With r2SCAN, we obtain for Ni incorporated on the B sublattice in LiBSiO4 in No. 82 (substitution level 1/5) a net μ_spin per cell of 3 μ_B and a largest on-site spin moment of 1.899 μ_B.
With PW91, we obtain for P substituting for O (3-fold site) in InGaO3 in P63/mmc (1 in 18) a net μ_spin per cell of 1 μ_B and a largest on-site spin moment of 0.617 μ_B.
With HSEsol, we obtain for Hf incorporated on the Ta sublattice in tantalum oxide Ta2O5 in No. 59 (12.5% Hf-doped) (remark: doubtful) a net μ_spin per cell of 0.500 μ_B and a largest on-site spin moment of 0.119 μ_B.
Calculations on a neutral vacant W site in ordered W0.5Mo0.5SSe in No. 187 (cell size N_atoms = 24) with TPSS (remark: doubtful) yield a net μ_spin per cell of 0.001 μ_B.
With PBEsol, we obtain for Au incorporated on the Cu sublattice in intermetallic IrCo2CuAl4 in No. 166 (substitution level 1/4) (remark: doubtful) a net μ_spin per cell of 0.955 μ_B.
With r2SCAN, we obtain for Cd incorporated on the Ga sublattice in alpha-Ga2O3 in No. 167 (25% Cd-doped) a net μ_spin per cell of 1 μ_B and a largest on-site spin moment of 0.133 μ_B.
With PBEsol, we obtain for Cu incorporated on the Zn sublattice in ZnN2H4Se in No. 4 (substitution level 1/4) (remark: doubtful) a net μ_spin per cell of 0.333 μ_B and a largest on-site spin moment of 0.151 μ_B.
Calculations on Hf incorporated on the Sc sublattice in AlScO3 perovskite in No. 62 (substitution level 1/8) with PBEsol (remark: doubtful) yield a net μ_spin per cell of 0.104 μ_B and a largest on-site spin moment of 0.126 μ_B.